Computed values

| Formula | Symmetry | Method | WF [eV] |
|---|---|---|---|
| MgOsSi (101) surface | Pnma | DFT (r2SCAN) | 3.84 |